* Hf3S4SeTe (Cm): r2SCAN+D3(BJ) cell volume per atom 24.6 Å3/atom